{"formula": "rhombohedral Ag3Ru4", "sg": "R-3m", "case": "(0001)-plane biaxial strain: -2%", "xc": "r2SCAN meta-GGA", "lattice strain Δd/d_0 of the (0001) planes [%]": 1.369}
{"formula": "rhombohedral MgLa2ZrO6", "sg": "R-3", "case": "(0001)-plane biaxial strain: +1%", "xc": "HSE06 hybrid DFT", "lattice strain Δd/d_0 of the (0001) planes [%]": -0.616}
{"formula": "rhombohedral Sc2Au2Cd3", "sg": "R-3m", "case": "(0001)-plane biaxial strain: -3.6%", "xc": "r2SCAN meta-GGA", "lattice strain Δd/d_0 of the (0001) planes [%]": 3.422}
{"formula": "Co2CrGaO6", "sg": "R3", "case": "-0.8% biaxial strain in the (0001) plane", "xc": "DFT (PBEsol)", "lattice strain Δd/d_0 of the (0001) planes [%]": 0.871}
{"formula": "hexagonal BP", "sg": "P63/mmc", "case": "(0001)-plane biaxial strain: +1.5%", "xc": "r2SCAN+rVV10", "lattice strain Δd/d_0 of the (0001) planes [%]": -0.022}
{"formula": "trigonal SrMgZnF6", "sg": "P312", "case": "(0001)-plane biaxial strain: +0.5%", "xc": "HSE06 hybrid DFT", "lattice strain Δd/d_0 of the (0001) planes [%]": -0.621}
{"formula": "trigonal ZrSiC2", "sg": "P3m1", "case": "(0001)-plane biaxial strain: -0.75%", "xc": "r2SCAN meta-GGA", "lattice strain Δd/d_0 of the (0001) planes [%]": 0.538}
{"formula": "hexagonal Ba3SrNb2O9", "sg": "P63/mmc", "case": "(0001)-plane biaxial strain: +3%", "xc": "r2SCAN meta-GGA", "lattice strain Δd/d_0 of the (0001) planes [%]": -2.741}
{"formula": "hexagonal CoNi3", "sg": "P-6m2", "case": "(0001)-plane biaxial strain: +0.5%", "xc": "r2SCAN meta-GGA", "lattice strain Δd/d_0 of the (0001) planes [%]": -0.304}
{"formula": "rhombohedral Pd3Si4", "sg": "R-3m", "case": "(0001)-plane biaxial strain: -2.4%", "xc": "r2SCAN meta-GGA", "lattice strain Δd/d_0 of the (0001) planes [%]": 2.770}
{"formula": "trigonal Ni5Cu7", "sg": "P3m1", "case": "(0001)-plane biaxial strain: +1.2%", "xc": "DFT (PBEsol)", "lattice strain Δd/d_0 of the (0001) planes [%]": -0.777}
{"formula": "rhombohedral ReB3", "sg": "R-3m", "case": "(0001)-plane biaxial strain: -3%", "xc": "r2SCAN meta-GGA", "lattice strain Δd/d_0 of the (0001) planes [%]": 2.451}